Computed values

crystal; case; theory; remark; result
Si substituting for C close to the interface between SiO2 and 4H-SiC(11-20); 2.0 Å into the 4H-SiC from interface 2, at a site bonded to 4 Si; HISS; "one site in one model; shallow levels aren't counted; includes a wider rearrangement of the stack; its depth differs with its charge"; "stable charge with the Fermi level at the VBM of 4H-SiC 2 e; stable charge with the Fermi level at the CBM of 4H-SiC 0.00 e"
the reaction BOH* → OH* + B* on Ru(0001); -; harmonic transition-state theory on optB88-vdW//rev-vdW-DF2; the same calculation in rev-vdW-DF2 missed its lab check on barriers; "log10 of the forward rate constant in s⁻¹ (200 °C) -8.1; log10 of the forward rate constant in s⁻¹ (300 °C) -4.6; log10 of the forward rate constant in s⁻¹ (400 °C) -2.2; log10 of the backward rate constant in s⁻¹ (300 °C, per site at unit coverages) 5.6"
Al2O3 on Al0.25Ga0.75N(0001); "O atom (bonded to 2 Al at 1.71 to 1.73 Å with an angle of 140°; 1.5 Å into the amorphous Al2O3 from the interface at the N face (000-1) of Al0.25Ga0.75N) in a stack"; r2SCAN ΔSCF on HSE06 geometries; "atoms' shifts narrowly missed their lab check; one small model of the interface; the glass has partly ordered"; core-level O 1s binding-energy shift (relative to the mean line inside the amorphous Al2O3) -1.30 eV
β-Si3N4(0001) with 6.0 NH2 and 6.0 NH per nm²; "C atom (in C10H24MoN3; bonded to 3 H and N; one of 2 alike) of the adsorbed product of the step N-H* + Mo(NtBu)2(NMe2)2 → N-Mo(NtBu)2(NMe2)* + HNMe2, coverage 0.67 per nm²"; r2SCAN ΔSCF on r2SCAN+rVV10 geometries; "its lab check passed, but had no case like this; the product may have lower forms"; core-level C 1s binding energy (from the vacuum level of the adsorbate-free surface, calibrated to one measured line) 289.76 eV